Computed values

crystal & space group & method & remark & net magnetization [Bohr magnetons per atom] \\
\hline
Be$_{4}$MoY$_{2}$S & R-3m & r2SCAN meta-GGA & the magnetic order is undecided & 0.03 \\